First-principles data

formula; system; functional; remark; activation barrier relative to the adsorbed reactant [eV]; transition-state level on the energy profile, with the gas-phase reactant as zero [eV]
reaction Ru(CH2CHCHCH2)(PhEt)* → Ru(CH2CHCHCH)(PhEt)* + H* on Ru(10-11); PhEt: ethylbenzene; rev-vdW-DF2; "this method missed its lab check; the barrier may be far too high, as the path may not begin at the reactant's lowest pose"; 0.87; -4.17
HBr* + * → Br* + H* on Mo(321), with * a surface site; -; r2SCAN+rVV10//rev-vdW-DF2; "the same calculation in rev-vdW-DF2 missed its lab check; the saddle is mainly another motion than the bond's breaking"; 0.08; -0.61